DFT results

1. rutile (titanium dioxide), aluminum dopant on a titanium site, total spin moment of 2 μB in the +1 charge state and 1 μB in the 0 charge state: HSE06 + one-dimensional multiphonon theory (remark: the carrier changes its orbital on the way; depends on the cell's size; the host also self-traps holes; from an extrapolated curve; such values missed their lab check badly, and real capture can be far faster) direct non-radiative multiphonon capture cross-section for holes at 300 K, defect initially in charge state 0 7.9e-17 cm², direct non-radiative multiphonon capture cross-section for holes at 150 K, defect initially in charge state 0 2.2e-18 cm², direct non-radiative multiphonon capture cross-section for holes at 450 K, defect initially in charge state 0 3.6e-16 cm², hole capture coefficient C$_{p}$ at 300 K by direct multiphonon capture, initial charge state 0 5.7e-10 cm³/s, E$_{a}$(σ$_{p}$) near 300 K, q = 0 before capture 0.11 eV
2. CH$_{2}$ adsorbed on Rh(111) precovered with 1.3 hfac per nm², 1.57 nm² cell, hfac: hexafluoroacetylacetonate: optB88-vdW//rev-vdW-DF2 (remark: the same calculation in rev-vdW-DF2 missed its lab check on clean surfaces) formation energy (reference species: CH$_{4}$(g), H$_{2}$(g)) 0.73 eV
3. reactant adduct in the vapor-phase protolysis step Ta(CH$_{3}$)$_{3}$Cl$_{2}$ + N$_{2}$H$_{4}$ → Ta(NH$_{2}$NH)(CH$_{3}$)$_{2}$Cl$_{2}$ + CH$_{4}$, singlet spin state: ωB97M-V//ωB97X-D3(BJ) (remark: not checked against measurements) ΔH_298 with respect to the isolated reactants -65.3 kJ/mol
4. 4H-silicon carbide, silicon-oxygen pair ($\mathrm{Si_{C}}$–$\mathrm{O_{C}}$), 4H polytype, charge +2, on the C site with 4 Si at 1.88 to 1.90 Å and the C site with 4 Si at 1.89 Å, atom: Si with 4 Si at 2.14 to 2.18 Å, part of the defect: r²SCAN ΔSCF (remark: such values missed their lab check; the frozen core may make Si's shifts 10 to 20% too large) Si 2p core-level binding energy shift relative to the average over Si sites in the perfect crystal -2.19 eV, initial-state contribution to the Si 2p core-level shift relative to the average over Si sites in the perfect crystal -1.92 eV, final-state relaxation contribution to the Si 2p BE shift from the perfect-lattice Si site average -0.27 eV
5. w-aluminum nitride, vacancy-beryllium pair ($\mathrm{Vac_{N}}$–$\mathrm{Be_{Al}}$), total spin moment of 0 μB in the 0 charge state and 1 μB in the -1 charge state: DFT-r2SCAN mass-weighted structural difference ΔQ = (Σ m$_{i}$ ΔR_i²)^½ between charge states 0 and -1 1.52 amu^½ Å, maximum ionic displacement between the 0 and -1 charge states 0.15 Å
6. HfZrO4 (Pc), N on O's site next to Si on Hf's site, polar orthorhombic phase, Hf and Zr in alternate (001) planes, charge 0, spin 1/2, on the O site with 2 Hf and 1 Zr at a mean 2.11 Å, about C1 symmetry, nucleus: Zr with 6 O at 2.11 to 2.31 Å and 1 N at 2.32 Å, 2.32 Å from the atom with the most spin: PBEsol on HSE06 geometries (remark: this charge is never the stable one; the isotropic part is numerically unsure by about 3 MHz; the isotropic part lacks core polarization) isotropic hyperfine parameter a for zirconium-91 12.2 MHz
7. CHCHCCHCCH* fragmentation step giving CHCCHCCH* + CH* on an Ir(100) slab: rev-vdW-DF2 (remark: this method missed its lab check) E$_{a}$ from the adsorbed reactant 1.10 eV
8. Si$_{0.5}$Ge$_{0.5}$(100)-p(2×2) (clean, asymmetric-dimer model), Cl atom (bonded to Si of the surface) of reacted BCl3 (split into BCl2 (on Ge) and Cl (on Si)), areal coverage of 0.82 per square nanometer: r²SCAN ΔSCF on r²SCAN+rVV10 geometries (remark: not checked against measurements; one random arrangement of the alloy; other products may be lower) Cl 2p3/2 BE shift (reference: Cl attached to B in BCl$_{3}$ vapor) -2.99 eV, Cl 2p3/2 BE shift, initial-state part (reference: Cl bonded to B in gas-phase BCl$_{3}$) -0.61 eV, final-state term of ΔBE(Cl 2p3/2) vs. gas-phase BCl$_{3}$ (reference Cl bonded to B) -2.38 eV
9. bare Pd(111) surface, ordered monolayer of the phosphonic acid C10H6F17O3P (R-PO(OH)2 → RPO3H* + ½ H2, R = 1H,1H,2H,2H-perfluorodecyl), 3.81 molecules/nm², 1 per cell: rev-vdW-DF2 (remark: r2SCAN+rVV10's magnetism here may be an artefact) total number of gauche linkages in the tails 0 per cell, avg. no. of bonds to substrate 2 per molecule, average O–Pd bond length (molecule–surface) 2.13 Å
10. the reaction 5 MoH2Cp2(g) + 3 SiH3N(CH3)2(g) → Mo5Si3(s) + 10 CpH(g) + 3 CH3NCH2(g) + 6 H2(g): optB88-vdW//rev-vdW-DF2 (remark: this method missed its lab check, putting depositions too far uphill) ΔE$_{rxn}$ (electronic) 2.25 eV, Gibbs free energy of reaction at 200 °C and 1 bar partial pressure of each gas -5.82 eV, Gibbs free energy of reaction at 300 °C and 1 bar partial pressure of each gas -7.43 eV, Gibbs free energy of reaction at 400 °C and 1 bar partial pressure of each gas -9.02 eV
11. cleavage of CHNH* into CNH* + H* on a D0₂₃ ZrAl$_{3}$(110) slab terminated by Al: r²SCAN+rVV10//rev-vdW-DF2 (remark: not checked against measurements) ΔE$_{rxn}$ (species adsorbed separately) 0.83 eV
12. reaction [CH3][N]1[SiH]2[N]([CH3])[C]12[CH3]* → cyclo[C(CH3)(NCH3)N(CH3)SiH]* on Co(0001): r²SCAN+rVV10//rev-vdW-DF2 (remark: the same calculation in rev-vdW-DF2 missed its lab check; the path may rise further; it probably has a faster way to split; only an estimate, as no saddle converged; further bonds break past the saddle) E$_{a}$ from the adsorbed reactant 1.27 eV, TS energy vs. gas-phase reactant -2.43 eV
13. amorphous In-Zn oxide (In:Zn = 1:2), O atom (bonded to 2 In and 3 Zn; to 2 In and 2 Zn without the defect; 2.53 Å from the defect) at interstitial H (charge -1; as H on metal; nearest metals Zn at 1.6 Å, Zn at 1.9 Å, In at 2.2 Å, Zn at 3.0 Å and In at 3.4 Å): HSE06 on r²SCAN geometries (remark: such values missed their lab check; a learned potential made the glass; usually not the lowest form at this charge) ¹⁷O quadrupole coupling constant (C_Q) 1.77 MHz
14. reaction Ni(EtCp)2* → Ni(cyclo[C(CHCH3)CHCHCHCH])(EtCp)* + H* on Ni/Si-terminated NiSi(111) precovered with 2.6 H per nm², supercell area of 1.54 nm²: rev-vdW-DF2 (remark: this method missed its lab check on clean surfaces' barriers) E$_{a}$ from the adsorbed reactant 0.95 eV, TS energy shift, covered minus clean surface, gas-referenced 0.36 eV
15. cubic equiatomic iron-cobalt (Pm$\bar{3}$m), under uniaxial tension along [100], all other stress components relaxed: DFT-PBEsol lateral strain ε$_{lat}$ parallel to [010] at 12.5% axial extension -5.0 %, lateral strain ε$_{lat}$ parallel to [010] at 13.1% axial extension -5.3 %, lateral strain ε$_{lat}$ parallel to [010] at 13.8% axial extension -5.6 %, lateral strain ε$_{lat}$ parallel to [010] at 15% axial extension -6.3 %
16. cubic PtAl (P2$_{1}$3), freestanding 0.73-nm-thick (100)-oriented thin film, 6 atomic layers, Al/Pt termination on both surfaces, each cut 0.92 Å above the next Al/Pt layer, ordered F adlayer on the top surface at 4.2 atoms/nm², T = 300 K, transport along the higher-conductance in-plane <100> direction: RPBE on rescaled r²SCAN geometries (remark: not checked against measurements) ballistic Landauer conductance per width 3.69 G₀/nm, Sharvin conductance per unit cross section G$_{Sh}$/A 0.386 ×10¹⁵ S/m², area-normalized ballistic conductance relative to bulk 1.66, relative conductivity σ/σ$_{bulk}$ (constant-τ approximation, same τ for both) 1.68, ballistic conductance normalized to the clean-film value in the same crystallographic direction 0.805